Computed values

S at the Rh(111)/TaN(0001) coincidence interface with Ta-terminated WC-type TaN, one solute atom per 1.00 nm², matched at 16:13 surface cells, rotated by 13.9°, TaN strained by 1.5% and 1.5% / r²SCAN (remark: not checked against measurements; an idealized interface, with no sites tried inside the TaN) / segregation energy at the most stable site, relative to a substitutional site in bulk Rh (negative = favorable segregation) -0.69 eV